DFT results

MgZn2N2 [P-3m1], (11-20) surface, 9.9 Å film by r²SCAN+D3(BJ) → E_vac − E_CBM 3.73 eV
Mg3ZnO4 [Imm2, #44], (100)-oriented surface, 5.2 Å thick film by HISS → E_vac − E_CBM 2.02 eV
Rb2CdF2Cl2 [I4/mmm, #139], (100)-oriented surface, 11.4 Å thick film by DFT-r2SCAN → E_vac − E_CBM 2.05 eV
Mg2C [Fm-3m, #225], (111)-oriented surface, 18.8 Å thick film by BEEF-vdW → E_vac − E_CBM 2.51 eV